{"formula": "K3Hg2Cl2F5", "sg": "I4/mmm", "xc": "r2SCAN", "band gap Eg neglecting spin-orbit coupling (r2SCAN) [eV]": 1.96}
{"formula": "C13H21ClO4", "sg": "P-1", "xc": "r2SCAN", "band gap Eg neglecting spin-orbit coupling (r2SCAN) [eV]": 4.18}
{"formula": "C12H10Br4", "sg": "P-1", "xc": "r2SCAN", "band gap Eg neglecting spin-orbit coupling (r2SCAN) [eV]": 3.67}
{"formula": "K3NaMo2O8", "sg": "C2/c", "xc": "r2SCAN", "band gap Eg neglecting spin-orbit coupling (r2SCAN) [eV]": 4.88}
{"formula": "NaCeAgSe3", "sg": "P2_1/m", "xc": "r2SCAN", "band gap Eg neglecting spin-orbit coupling (r2SCAN) [eV]": 0.32}
{"formula": "calcium selenite (CaSeO3)", "sg": "P2_1/m", "xc": "r2SCAN", "band gap Eg neglecting spin-orbit coupling (r2SCAN) [eV]": 3.91}
{"formula": "Sr3In2O5Br2", "sg": "I4/mmm", "xc": "r2SCAN", "band gap Eg neglecting spin-orbit coupling (r2SCAN) [eV]": 2.47}
{"formula": "K2Nb3Br9", "sg": "C2/m", "xc": "r2SCAN", "band gap Eg neglecting spin-orbit coupling (r2SCAN) [eV]": 1.10}
{"formula": "IrSiS", "sg": "P2_1", "xc": "r2SCAN", "band gap Eg neglecting spin-orbit coupling (r2SCAN) [eV]": 1.08}
{"formula": "AcTcO4F2", "sg": "P1", "xc": "r2SCAN", "band gap Eg neglecting spin-orbit coupling (r2SCAN) [eV]": 3.85}
{"formula": "Ca3C3Se", "sg": "P1", "xc": "r2SCAN", "band gap Eg neglecting spin-orbit coupling (r2SCAN) [eV]": 1.01}
{"formula": "Sr6Nb2O11", "sg": "P1", "xc": "r2SCAN", "band gap Eg neglecting spin-orbit coupling (r2SCAN) [eV]": 4.04}